DFT results

Task: estimate the DFT-r2SCAN result for Co₆AgCu (space group C2/m).
Answer: density of states within about 0.4 eV of the Fermi level 0.818 states/eV per atom, spin polarisation near the Fermi level -69.70 % and largest spin moment on one atom 1.935 μB